compound  case  theory  remark  log10 of the rate constant of crossing the barrier in s⁻¹ (from the adsorbed state, 400 °C)
OH-functionalized amorphous SiO2 (4.1 groups/nm²)  reaction (O)2ZrCl2* + H2O → (O)2ZrCl(OH)* + HCl (co-reactant's ligand exchange; following O-H* + ZrCl4 → O-ZrCl3* + HCl and then O-H* + O-ZrCl3* → (O)2ZrCl2* + HCl; the grafted Zr is bonded to two O and one OH of the surface), 1.45 nm² cell  transition-state theory on RPBE//r²SCAN+rVV10  r2SCAN+rVV10 missed its lab check on barriers; one patch of a glass that a learned potential made; the products lie above the transition state  4.3